| compound | symmetry | system | theory | remark | result |
|---|---|---|---|---|---|
| the aqueous cleavage of the Si-N bond of Si(NH2)F2-N(SiH3)2 (a cluster model of silicon nitride) by OH⁻ | - | 3 further explicit waters, etchant at 1 mol/L, associative path | PBE0-D3(BJ)/SMD//B3LYP-D4 | this method missed its lab check | G_rel of the reactant complex (RC) at 25 °C, with the infinitely separated reactants set to zero 28.6 kJ mol⁻¹; relative Gibbs energy of TS1 (Si-O bond forming and H transfer, 25 °C, separated reactants taken as zero) 49.9 kJ mol⁻¹; free energy of intermediate 1 (adduct) at 25 °C with respect to the separated reactants -43.1 kJ mol⁻¹; Gibbs energy ΔG at 25 °C of transition state 2 (2 hydrogen transfers) referenced to infinitely separated reactants -11.7 kJ mol⁻¹; G(INT2, adduct) − G(separated reactants) at 25 °C -12.2 kJ mol⁻¹; free energy of the third transition state (Si–O bond forming, hydrogen transfer) with respect to the isolated reactants at 25 °C 17.2 kJ mol⁻¹ |
| otherwise H-passivated Si(001)-2×1 surface | - | reaction Si3H8(g) → Si2H5* + SiH3* (dissociative adsorption) at the two atoms of one dimer (bare Ge and bare Ge), surface supercell of 2.36 nm² | HSE06-D3(BJ)//r²SCAN+rVV10 | r2SCAN+rVV10 missed its lab check on barriers | activation energy from the adsorbed state 0.29 eV; ΔE‡ measured from the infinitely separated reactants -0.49 eV; reverse reaction barrier 2.08 eV; overall reaction barrier, maximum energy rise from any state to a subsequent state 0.29 eV |
| gas-phase dissociative ionization e⁻ + BMeI2 → BI2⁺ + CH3 + 2 e⁻ | - | - | B2GP-PLYP-D3(BJ)//ωB97X-D3(BJ) | not checked against measurements | thermochemical threshold E_th(0 K) 11.01 eV |
| 2H-molybdenum ditelluride | - | In_Mo, μ_i = μ_i(pure element) for every species | HSE06 | a hybrid suits this metal reservoir poorly; not checked against measurements | formation energy (E_F = E_g/2) 3.04 eV; favoured charge state with the Fermi energy at the middle of the band gap -1 e; formation energy in the 0 charge state with the Fermi level at the valence band maximum 3.16 eV; formation energy in the -1 charge state with the Fermi level at the valence band maximum 3.65 eV; formation energy in the -2 charge state with the Fermi level at the valence band maximum 4.56 eV |
| rutile-phase TiO2 doped substitutionally with 1 Ga in place of Ti and interstitially with 1 Li per 8 formula units | - | lowest-energy configuration found, zero stress, space group P-1, axes of the ideal rutile cell with a ≤ b | LDA | not checked against measurements | length of lattice vector a 4.518 Å; cell parameter along the b axis 4.652 Å; lattice parameter c 2.912 Å; volume per f.u. 30.59 Å3; max(abs(α − 90°), abs(β − 90°), abs(γ − 90°)) 0.3 degrees |
| perovskite SrTiO3 with 2 Zr for Ti in 8 formula units | - | one quasi-random cell, stress-free, space group Cc | r²SCAN+rVV10 | not checked against measurements | O weight at the valence band maximum (VBM) 0.98; Ti weight at the conduction band minimum (CBM) 0.90; O weight at the conduction band minimum (CBM) 0.07 |
| interstitial H near the Al2O3/Si(001) interface | - | 0.2 Å into the Si from interface 2, the lower (001) face of Si against Al2O3, bonded to 1 O at charge +1, bonded to 1 Si at charge -1 | r2SCAN | one site in one model; one charge is only metastable; the same calculation in HSE06 missed its lab check | (0/-1) charge transition level above the Si VBM -0.23 eV |
| abstraction reaction IrF6 + SiCl3 → IrF5 + SiCl3F in the gas phase | - | - | collision theory for hard spheres 5 Å across | not checked against measurements; no saddle was found, and the real rate may be far lower | log10 k_∞ at 100 °C (upper limit, k_∞ in cm³ molecule⁻¹ s⁻¹) -9.6; log10 k_∞ at 200 °C (upper limit, k_∞ in cm³ molecule⁻¹ s⁻¹) -9.6; log10 k_∞ at 300 °C (upper limit, k_∞ in cm³ molecule⁻¹ s⁻¹) -9.5; log10 k_∞ at 400 °C (upper limit, k_∞ in cm³ molecule⁻¹ s⁻¹) -9.5 |
| clean (111) surface of rhodium in comparison with amorphous SiO2 bearing 4.1 OH per square nanometer | - | initial uptake of HfCl4 with no inhibitor, at 10 Pa precursor | transition-state theory on r²SCAN+rVV10 (no better than guessing on published processes) | this method missed its lab check on sticking probabilities; first steps on ideal surfaces, not a film's selectivity; one patch of a glass that a learned potential made; the slab has a lower form; this approach missed its lab check on selectivity; uptake on Rh(111) may be too high | lg of the substrate-to-substrate uptake rate ratio, Rh(111) divided by SiO2, T = 150 °C 0.0; lg of the substrate-to-substrate uptake rate ratio, Rh(111) divided by SiO2, T = 250 °C 0.0; lg of the substrate-to-substrate uptake rate ratio, Rh(111) divided by SiO2, T = 350 °C 0.0 |
| amorphous form of InGaZnO4 | - | O atom (bonded to 1 In, 1 Ga and 1 Zn; to 1 In, 1 Ga and 2 Zn without the defect; 3.21 Å from the defect) at an O vacancy holding two H (charge +2; as one H on metal and a hydroxyl; the missing O was bonded to 3 In and 1 Zn; nearest metals In at 1.8 Å, Zn at 2.0 Å, In at 2.4 Å, In at 2.6 Å and Ga at 3.5 Å) | LAK on r²SCAN geometries | such values missed their lab check; a learned potential made the glass; includes a lasting rearrangement of the glass; the sign means little, as η is near 1 | nuclear quadrupole coupling constant C_Q of ¹⁷O 3.78 MHz |
| copper (111) surface, bare before adsorption, with 6.1 × 10¹⁴ F atoms/cm² adsorbed | - | cell area 0.66 nm² | rev-vdW-DF2//r²SCAN+rVV10 | r2SCAN+rVV10 missed its lab check on level shifts | work function Φ 6.02 eV; work-function difference, modified minus unmodified surface 0.96 eV |
| a free-standing (-101) film of 8 cation layers cut from monoclinic (P21/c) ZrO2 | - | with 5 H2O taken up on each face per 35 Å² cell | r²SCAN+rVV10 | not checked against measurements | average Bader charge per cation in cation layer 1 from each surface, both sides averaged 2.67 e; average Bader charge per cation in cation layer 2 from each surface, both sides averaged 2.68 e; average Bader charge per cation in cation layer 3 from each surface, both sides averaged 2.67 e; average Bader charge per cation in cation layer 4 from each surface, both sides averaged 2.67 e |
| bare Mo(110) versus hydroxylated monoclinic HfO2(-111), with 2.3 terminal OH and 2.3 bridging OH per nm² | - | initial uptake of MoO2Cl2 with no inhibitor, at 10 Pa precursor | transition-state theory on optB88-vdW//r²SCAN+rVV10 (no better than guessing on published processes) | r2SCAN+rVV10 missed its lab check on sticking probabilities; first steps on ideal surfaces, not a film's selectivity; this approach missed its lab check on selectivity; uptake on Mo(110) may be too high | log10 of the uptake rate on Mo(110) over that on crystalline HfO2 (250 °C) 0.0; log10 of the uptake rate on Mo(110) over that on crystalline HfO2 (400 °C) 0.0; log10 of the uptake rate on Mo(110) over that on crystalline HfO2 (550 °C) 0.0 |
| CoOBr2 → CoOBr + Br (gas phase) | - | - | ωB97M-V//ωB97X-D3(BJ) | not checked against measurements; unsure, as CCSD(T) disagrees; the double hybrid and the other functionals disagree | energy required to break the bond at T = 0 K 1.02 eV |
| amorphous TiO2 film surface with an areal OH density of 4.1/nm² | - | reaction Ru(tmm)(CO)3 → Ru(tmm)(CO)2* + CO (Ru(tmm)(CO)3 = tricarbonyl(trimethylenemethane)ruthenium) at a full inhibitor layer of bis(dimethylamino)dimethylsilane (bound by SiMe2(NMe2)2 + H* → SiC4H12N* + C2H7N; 2.0 per nm²), less one molecule per cell,, in-plane cell area 1.46 nm², pressure of the gas 10 Pa | transition-state theory on ωB97M-V//r²SCAN+rVV10 | not checked against measurements; one patch of a glass that a learned potential made; with estimated vibrations | common logarithm of the forward reaction rate coefficient (per second, from the adsorbed state) at 250 °C -3.1 |
| cubic indium(III) phosphide | F-43m | copper interstitial migration, path: the lowest for long-range travel, charge +1 | r2SCAN | - | E_m 0.75 eV |
| cubic aluminum | Fm-3m | (111) cleavage through a layer of interstitial F, 3.63 F atoms/nm² (1 per 4 primitive surface cells), charge-neutral supercell, cleaved between atomic layers 2.30 Å apart | r2SCAN | not checked against measurements | change in relaxed work of separation per F atom (bulk-to-surface segregation energy, negative if embrittling) -2.16 eV; change in relaxed work of separation ΔW_sep/W_sep,0 relative to the pure crystal -66.3 %; energy per unit cross-sectional area to cleave into two relaxed surfaces 0.636 J/m2 |
| Si(100)-(2×1), with one H on each dimer atom | - | etch step (*Si)2(*SiH)SiF + HF(g) + HF(g) → (*Si)(*SiH)SiF2 + *SiH + HF(g) (HF breaking the Si-Si back bond, with a second HF as the proton's relay), 1.18 nm² cell | transition-state theory on HSE06-D3(BJ)//r²SCAN+rVV10 | r2SCAN+rVV10 missed its lab check on barriers | log10 of the rate constant (s⁻¹) from the adsorbed state at 25 °C -11.9; log10 of the rate constant (s⁻¹) from the adsorbed state at 250 °C -1.6; log10 of the rate constant (s⁻¹) from the adsorbed state at 600 °C 3.9 |
| bare tungsten(110) | - | reaction Hf(OtBu)4 → C16H35HfO4* + H* (by C-H scission; Hf(OtBu)4 = tetrakis(tert-butoxo)hafnium) at a full inhibitor layer of butylphosphonic acid (bound by BuPO3H2 → PC4H10O3* + ½ H2; 5.4 per nm²), less one molecule per cell,, in-plane cell area 1.48 nm², pressure of the gas 10 Pa | transition-state theory on r²SCAN+rVV10 | not checked against measurements; from a constrained structure, not a true saddle; the final products' energy is unknown; the reference layer relaxed to a lower form; with estimated vibrations | log10 of the net rate per site in s⁻¹ at 150 °C, ignoring competing reactions -50.0; log10 of the net rate per site in s⁻¹ at 250 °C, ignoring competing reactions -41.9; log10 of the net rate per site in s⁻¹ at 350 °C, ignoring competing reactions -36.3 |
| the gas-phase ion-pair formation e⁻ + CuCl(SMe2) → CuCl⁻ + Me2S⁺ + e⁻ | - | - | CCSD(T)//ωB97X-D3(BJ) | not checked against measurements | thermochemical threshold E_th(0 K) 9.25 eV |
| iPrOH adsorbed on amorphous SiO2 with 4.1 OH per nm² | - | 0.69 intact molecules per nm² | HSE06-D3//r²SCAN+rVV10 | the same calculation in r2SCAN+rVV10 missed its lab check; one small patch, and a learned potential made the glass; the surface is metastable, as it has a lower form | adsorption energy, negative when adsorption is favourable -1.11 eV |
| bare Pt(111) slab | - | one impact of a neutral 14.3 eV Xe atom, θ_i = 45° from the normal, impact parameters b_1 = 1.63 Å and b_2 = 1.95 Å (both top-layer Pt), T_s = 0 K, depth = 0 at the topmost host atom, negative above | r²SCAN molecular dynamics | one trajectory, not a mean | instantaneous projectile kinetic energy (t = 1.3 fs) 14.36 eV; instantaneous projectile kinetic energy (t = 16.5 fs) 14.40 eV; instantaneous projectile kinetic energy (t = 30.6 fs) 14.43 eV; instantaneous projectile kinetic energy (t = 44.7 fs) 14.35 eV; instantaneous projectile kinetic energy (t = 59 fs) 13.95 eV; instantaneous projectile kinetic energy (t = 73.5 fs) 12.82 eV |
| oxygen interstitial defect in a-In-Zn-O, In/Zn = 1/2 | - | at a site where it rests at charge 0 as a peroxide ion, with O bonded to Zn at 1.94 Å, In at 2.29 Å, In at 2.55 Å, and O bonded to Zn at 1.99 Å, In at 2.18 Å | HSE06 | a learned potential made the glass; not checked against measurements, and a related check on crystals missed; the RPA puts such levels lower in energy; one site in one model | (0/2-) CTL below the CBM 1.14 eV |
| AlHF* → AlF* + H* on Ru(0001) | - | - | harmonic transition-state theory on rev-vdW-DF2 | this method missed its lab check on barriers | base-10 logarithm of the per-site reverse rate constant in s⁻¹ at 300 °C and unit coverages 12.3 |
| B-Y co-doped wurtzite AlN with 16.7% B and 16.7% Y on the cation sites | - | fully relaxed, single Al32B8Y8N48 SQS | PBEsol | - | static dielectric constant in the c-plane, strain-clamped 11.46; static k value along c at fixed strain 14.15 |
| the aqueous cleavage of the Ga-O bond of Ga(OH)2(H2O)-OGa(OH)2(H2O) (a cluster model of Ga2O3) by HCl | - | 3 further explicit waters, etchant at 1 mol/L, its parts already together, a path on which the metal first binds the new group | r²SCAN-D4/SMD//B3LYP-D4 | this method missed its lab check; the metal has fewer neighbors than in many solids, so may react far more easily than its film; the metal may hold too few waters; ωB97M-V's barriers on metals are below measured ones; forms with a further bridge, which can be much lower, were left out | maximum Gibbs energy rise from the reactants or any minimum to a later transition state at 25 °C 28.1 kJ mol⁻¹; log10 k (Eyring, per bond, k in s⁻¹, 25 °C, 1 M preassociated etchant) 7.9 |
| As dangling bond (backed by one As, one Ga and one In) with added F near the interface of Al2O3 on As-terminated In0.5Ga0.5As(001) | - | within In0.5Ga0.5As at 1.3 Å from interface 2, formed by Al2O3 and the lower In0.5Ga0.5As(001) surface terminated by arsenic | HSE06 | one site in one model; the passivant doesn't stay bonded at the defect; the defect moves or rebonds away from this site | net spin magnetic moment in charge state -2 0.00 μB; nearest-neighbour distance of the F atom (F–Al), q = -2 1.697 Å; atomic charge of F in the intrinsic atomic orbital basis, charge state -2 -0.60 e |
| isolated neutral Co–Xe atom pair | - | state: lowest found, energy reference: free atoms | scalar-relativistic r²SCAN | not checked against measurements | interaction potential at an internuclear distance of 0.7 Å 681.1 eV; interaction potential at an internuclear distance of 0.8 Å 418.7 eV; interaction potential at an internuclear distance of 0.9 Å 257.3 eV |
| Al–Cl bond cleavage in Al(N(CH3)2)3Cl* to give Al(N(CH3)2)3* and Cl* on the Al-terminated (110) surface of Al3Ti | - | - | harmonic transition-state theory on r²SCAN+rVV10//rev-vdW-DF2 | the same calculation in rev-vdW-DF2 missed its lab check on barriers | 200 °C forward rate constant, log10(k/s⁻¹) 5.0; 300 °C forward rate constant, log10(k/s⁻¹) 6.6; 400 °C forward rate constant, log10(k/s⁻¹) 7.7; base-10 logarithm of the per-site reverse rate constant in s⁻¹ at 300 °C and unit coverages 3.4 |
| layered hexagonal AlN alloyed with Zn and Si (4.17% and 4.17% of the cation sublattice, respectively), flat layers imposed | - | fully relaxed, single Al44Zn2Si2N48 SQS | HSE06 on r²SCAN+rVV10 geometries | this method missed its lab check | calculated E_g (counting any defect levels) 4.55 eV |
| amorphous form of Ga2O3 | - | Ga atom (neighbours O at 1.82, 1.90, 1.99, 2.00 and 2.01 Å; nearest metal Ga at 2.89 Å; 2.43 Å from the defect) at interstitial H (charge +1; as a hydroxyl; nearest metals Ga at 2.4 Å, Ga at 2.5 Å, Ga at 2.6 Å, Ga at 2.6 Å and Ga at 2.7 Å) | r2SCAN | not checked against measurements; a learned potential made the glass; without the cell's charged background, about 0.2 eV higher per unit of positive charge; with the core hole its sign may differ | initial-state contribution to the Ga 1s binding energy shift from the average over Ga atoms in the defect-free film 0.38 eV; Ga 1s binding energy shift without final-state effects, relative to the same atom in the absence of the defect 0.30 eV |
| the reaction C2H5* + O* → CH3CH* + OH* on Mo(321) | - | - | RPBE//rev-vdW-DF2 | not checked against measurements | surface reaction energy ΔE, each adsorbate in its own cell 0.76 eV |